Y6Pt13Ga4 (Im-3m) | DFT (r2SCAN) | free-carrier plasma frequency 2.77 eV | √⟨v_F²⟩ 4.46 ×10⁵ m/s | electrical resistivity times electron MFP 30.3 ×10⁻¹⁶ Ω m²
LaPdPtSi (P4/nmm) | DFT (r2SCAN) | free-carrier plasma frequency 4.47 eV | √⟨v_F²⟩ 5.76 ×10⁵ m/s | electrical resistivity times electron MFP 14.6 ×10⁻¹⁶ Ω m² | lowest Drude plasma frequency 4.30 eV | maximum plasma frequency 4.56 eV | ρλ along the most favorable axis 13.4 ×10⁻¹⁶ Ω m²
YFe2Co2B (Cmm2) | DFT (r2SCAN) | free-carrier plasma frequency 1.64 eV | √⟨v_F²⟩ 1.91 ×10⁵ m/s | electrical resistivity times electron MFP 40.2 ×10⁻¹⁶ Ω m² | lowest Drude plasma frequency 1.09 eV | maximum plasma frequency 1.86 eV | ρλ along the most favorable axis 29.0 ×10⁻¹⁶ Ω m²
SmRhIn (P-62m) | DFT (r2SCAN) | free-carrier plasma frequency 3.39 eV | √⟨v_F²⟩ 3.83 ×10⁵ m/s | electrical resistivity times electron MFP 17.8 ×10⁻¹⁶ Ω m² | lowest Drude plasma frequency 2.85 eV | maximum plasma frequency 4.27 eV | ρλ along the most favorable axis 11.3 ×10⁻¹⁶ Ω m²
V2MoZn (P4/mmm) | DFT (r2SCAN) | free-carrier plasma frequency 2.93 eV | √⟨v_F²⟩ 3.75 ×10⁵ m/s | electrical resistivity times electron MFP 22.9 ×10⁻¹⁶ Ω m² | lowest Drude plasma frequency 2.60 eV | maximum plasma frequency 3.08 eV | ρλ along the most favorable axis 19.9 ×10⁻¹⁶ Ω m²
YCo3Ga2 (Cmmm) | DFT (r2SCAN) | free-carrier plasma frequency 1.81 eV | √⟨v_F²⟩ 2.34 ×10⁵ m/s | electrical resistivity times electron MFP 38.2 ×10⁻¹⁶ Ω m² | lowest Drude plasma frequency 1.56 eV | maximum plasma frequency 1.99 eV | ρλ along the most favorable axis 33.5 ×10⁻¹⁶ Ω m²
MgZrAgSn (Pmmm) | DFT (r2SCAN) | free-carrier plasma frequency 4.36 eV | √⟨v_F²⟩ 6.30 ×10⁵ m/s | electrical resistivity times electron MFP 17.2 ×10⁻¹⁶ Ω m² | lowest Drude plasma frequency 3.27 eV | maximum plasma frequency 5.04 eV | ρλ along the most favorable axis 12.9 ×10⁻¹⁶ Ω m²
Ta2Nb5Ir (I4/mmm) | DFT (r2SCAN) | free-carrier plasma frequency 6.01 eV | √⟨v_F²⟩ 6.15 ×10⁵ m/s | electrical resistivity times electron MFP 8.93 ×10⁻¹⁶ Ω m² | lowest Drude plasma frequency 4.75 eV | maximum plasma frequency 6.55 eV | ρλ along the most favorable axis 7.51 ×10⁻¹⁶ Ω m²
Nb2Fe3Zn (R-3m) | DFT (r2SCAN) | free-carrier plasma frequency 2.77 eV | √⟨v_F²⟩ 2.27 ×10⁵ m/s | electrical resistivity times electron MFP 16.0 ×10⁻¹⁶ Ω m² | lowest Drude plasma frequency 2.02 eV | maximum plasma frequency 3.08 eV | ρλ along the most favorable axis 13.6 ×10⁻¹⁶ Ω m²
Y6IrS4 (Cmcm) | DFT (r2SCAN) | free-carrier plasma frequency 2.35 eV | √⟨v_F²⟩ 3.44 ×10⁵ m/s | electrical resistivity times electron MFP 33.4 ×10⁻¹⁶ Ω m² | lowest Drude plasma frequency 1.84 eV | maximum plasma frequency 2.74 eV | ρλ along the most favorable axis 26.6 ×10⁻¹⁶ Ω m²
LiCaSi2 (Pnma) | DFT (r2SCAN) | free-carrier plasma frequency 2.88 eV | √⟨v_F²⟩ 4.27 ×10⁵ m/s | electrical resistivity times electron MFP 27.3 ×10⁻¹⁶ Ω m² | lowest Drude plasma frequency 2.07 eV | maximum plasma frequency 3.98 eV | ρλ along the most favorable axis 16.0 ×10⁻¹⁶ Ω m²
Ba2AuZn4Ga3 (P-4m2) | DFT (r2SCAN) | free-carrier plasma frequency 4.38 eV | √⟨v_F²⟩ 6.46 ×10⁵ m/s | electrical resistivity times electron MFP 17.7 ×10⁻¹⁶ Ω m² | lowest Drude plasma frequency 3.17 eV | maximum plasma frequency 4.87 eV | ρλ along the most favorable axis 14.2 ×10⁻¹⁶ Ω m²